First-principles data

Formula & Space group & Theory & Result & lab value \\
\hline
Ni3(PO4)(P2O7) & P21/c & r2SCAN+U & formation energy -1.97 eV per atom & - \\
Hg2AsCl2 & #12 & r2SCAN+rVV10 shifted to the HSE06 gap & refractive index at long wavelengths 2.51; electronic permittivity 6.31; refractive index at 589 nm 2.73; birefringence at long wavelengths 0.186; birefringence at 589 nm 0.270; onset of direct absorption at 1 per μm 2.79 eV & - \\
Mg13Ga16 & #217 & DFT (r2SCAN) & formation energy -0.08 eV per atom & - \\
MgFe2Mo2O8Cl2 & C2/m & r2SCAN+U & electron density of states mass 3.5 m_e; effective density of conduction states at 300 K 1.7e+20 per cm³; distance to the next conduction band of its spin 0.03 eV; hole mass 6.7 m_e; hole density of states mass 5.7 m_e; effective density of valence states at 300 K 3.5e+20 per cm³ & - \\
CoIr5Al4 & #123 & DFT (r2SCAN) & sizes of spin moments (with spin-orbit coupling, Co) 2.20 μB & - \\
C9H11CdClN6O & P-1 & r2SCAN+rVV10 & volume 10.8 Å³ per atom & - \\
Tb2Co2I & P63/mmc & DFT (r2SCAN) & net moment without 4f moments 2.75 μB per formula unit; magnetisation without 4f moments 0.27 T; spin polarisation at Fermi level percent without 4f moments 17 & - \\
Cs4Au3Tl & Pmm2 & DFT (r2SCAN) & absorption of a small sphere in water (400 to 700 nm) 14 μm²/μm³; absorption of a small sphere in water (700 to 1350 nm) 10 μm²/μm³ & - \\
Rh2Ga & #62 & DFT (r2SCAN) & states at the Fermi level per eV per atom of its element (Rh 4d) 0.78; states at the Fermi level per eV per atom of its element (Ga 4s) 0.037; states at the Fermi level per eV per atom of its element (Ga 4p) 0.11 & - \\
La2Ni4ZnAs3 & P-4m2 & DFT (r2SCAN) & elastic constant (C11) 206 GPa; elastic constant (C12) 61.6 GPa; elastic constant (C13) 100 GPa; elastic constant (C33) 172 GPa; elastic constant (C44) 63.7 GPa; elastic constant (C66) 41.3 GPa & - \\
Ca3Pt4Al7 & #12 & DFT (r2SCAN) & reflectance (450 nm) 61 %; reflectance (550 nm) 62 %; reflectance (633 nm) 66 %; reflectance (650 nm) 67 % & - \\
CsRbAu2Se2 & #38 & r2SCAN+rVV10 & calculated least direct gap 2.34 eV; calculated band gap with spin-orbit coupling 1.92 eV & - \\
KVO3 & #11 & DFT (r2SCAN) & formation energy -2.51 eV per atom & KVO3 (orthorhombic, Pbcm): formation enthalpy -1170 kJ/mol \\
La2Ir4AuAs3 & #115 & DFT (r2SCAN) & unscreened plasma energy of free electrons 3.02 eV; least unscreened plasma energy over polarisations 2.32 eV; lowest plasmon 14.27 eV; sunlight absorbed by an opaque piece 49 %; daylight through a 10 nm film 23 %; width of hyperbolic range 0.00 eV & - \\
Y3RhIr2Al2Sn & #38 & DFT (r2SCAN) & electrons per atom (filled shells, Al 3p) 2.1; band centre from the Fermi level (filled shells, Al 3p) -2.93 eV; electrons per atom (filled shells, Sn 5s) 1.3; band centre from the Fermi level (filled shells, Sn 5s) -8.05 eV; electrons per atom (filled shells, Sn 5p) 2.8; band centre from the Fermi level (filled shells, Sn 5p) -3.22 eV & - \\
LiYNpS4 & Imma & r2SCAN+rVV10 & electron mass (along b) 4.7 m_e; electron mass (along c) 12 m_e; electron mass (along a) 25 m_e & - \\
Ca2HfVO6 & #14 & r2SCAN+U & energy above hull 26 meV/atom; density 5.74 g/cm³; formation energy with spin-orbit coupling -3.317 eV/atom & - \\
HfZr2TiN & P4/mmm & DFT (r2SCAN) & formation energy -0.78 eV per atom & - \\
Tm5Ir4Ge10 & #127 & DFT (r2SCAN) & states at the Fermi level per eV per atom of its element (Tm 5d) 0.38; states at the Fermi level per eV per atom of its element (Ir 5d) 0.36; states at the Fermi level per eV per atom of its element (Ge 4s) 0.028; states at the Fermi level per eV per atom of its element (Ge 4p) 0.23 & - \\
Pd5Si & C2/m & DFT (r2SCAN) & unscreened plasma energy of free electrons 5.48 eV; least unscreened plasma energy over polarisations 4.89 eV; plasmonic quality −ε1/ε2 at 633 nm 0.43; sunlight absorbed by an opaque piece 36 %; daylight through a 10 nm film 28 %; width of hyperbolic range 0.00 eV & - \\
CsPaAt6 & #166 & r2SCAN+rVV10 & nearest neighbours (Pa–At) 3.03 Å; nearest neighbours (Cs–At) 4.21 Å & - \\
Sr2Ga7Sn & #115 & DFT (r2SCAN) & colour CIELAB (L*) 81; colour CIELAB (a*) 2; colour CIELAB (b*) -4; colour CIELAB (C*) 4 & - \\
K2PuBr2Cl4 & C2/m & r2SCAN+U & band centre from the valence band top (filled shells, Br 4p) -0.96 eV; electrons per atom (filled shells, Cl 3p) 5.4; band centre from the valence band top (filled shells, Cl 3p) -1.64 eV & - \\
YScRhPd & #216 & DFT (r2SCAN) & electrons per atom (filled shells, Pd 4d) 9.3; band centre from the Fermi level (filled shells, Pd 4d) -3.68 eV & - \\
SrZnMn(PO4)2 & P-1 & hybrid DFT (HSE06) & sizes of the largest moments within atomic spheres (Mn) 4.18 μB & - \\
YNiZn3 & #11 & DFT (r2SCAN) & permittivity at 633 nm (ε1) -11; permittivity at 633 nm (ε2) 14 & - \\
TaCl4F & #82 & r2SCAN+rVV10 & hole mass (in the ab plane) 31 m_e; hole mass (along c) 37 m_e & - \\
Ca3Ag2Ga2 & #57 & DFT (r2SCAN) & plasma frequency 2.04 eV; rms Fermi velocity 2.89 ×10⁵ m/s; resistivity times mean free path 36.6 ×10⁻¹⁶ Ω m²; lowest plasma frequency 1.72 eV; highest plasma frequency 2.28 eV; resistivity times mean free path along best axis 31.3 ×10⁻¹⁶ Ω m² & - \\
La6Bi2ON & #225 & r2SCAN+rVV10 & states at the Fermi level 0.89 per eV per atom & - \\
KScS2 & #166 & r2SCAN shifted to the HSE06 gap & onset of direct absorption at 1 per μm 3.71 eV; calculated onset above band gap 0.89 eV; onset of direct absorption at 10 per μm 3.80 eV; direct absorption at 589 nm 0.00 per μm; efficiency of an ideal solar cell 0.5 μm thick by direct absorption 0.4 % & - \\
Ti2NbFe9 & R-3m & DFT (r2SCAN) & resistivity times mean free path along worst axis 24.1 ×10⁻¹⁶ Ω m²; spin polarisation of current 31 % & - \\
Mg2Rh5AuB2 & #127 & DFT (r2SCAN) & colour CIELAB (L*) 80; colour CIELAB (a*) -3; colour CIELAB (b*) 5; colour CIELAB (C*) 6 & - \\